Computed values

[EAM (force field)] Fe5Co2Pd3 (space group P4/mmm, No. 123): lowest optical phonon at the zone centre (negative if imaginary) = 60.14 cm⁻¹
[PBE+D3(BJ)] tin monoxide (SnO) (space group Pmn21, No. 31), under +0.75% shear between [001] and [100]: lowest optical phonon at the zone centre (negative if imaginary) = 95.73 cm⁻¹, mean electronic relative permittivity = 7.474, long-wavelength refractive index (mean over directions) = 2.734 [expt.: unstrained SnO (P4/nmm): refractive index 2.78 (at 589 nm)]
[r2SCAN meta-GGA] Sn2SSe (space group P4/mmm, No. 123), uniaxial strain ε = -0.8% along [100]: lowest optical phonon at the zone centre (negative if imaginary) = -118.7 cm⁻¹
[DFT (PBEsol)] Cs2Ag2TiSe4 (space group P42/mcm, No. 132): lowest optical phonon at the zone centre (negative if imaginary) = 26.20 cm⁻¹, mean electronic relative permittivity = 5.668, long-wavelength refractive index (mean over directions) = 2.381
[DFT (PBE)] SrPbTi2O6 (space group I4mm): lowest optical phonon at the zone centre (negative if imaginary) = 75.02 cm⁻¹, mean electronic relative permittivity = 6.280, long-wavelength refractive index (mean over directions) = 2.506, birefringence (extraordinary less ordinary index) = -0.147 [expt.: Pb0.5Sr0.5TiO3 (alloy): refractive index 2.27 (film, at 532 nm)]
[DFT (PBEsol)] TiGePTe2, isolated sheet: lowest optical phonon at the zone centre (negative if imaginary) = 51.01 cm⁻¹
[BLYP] rock-salt LiCl (space group Fm-3m), -2% uniaxial strain along [111]: lowest optical phonon at the zone centre (negative if imaginary) = 126.8 cm⁻¹
[DFT-LDA] ZnSiN2 (space group R3m), +1.6% biaxial strain in the (0001) plane: lowest optical phonon at the zone centre (negative if imaginary) = 169.6 cm⁻¹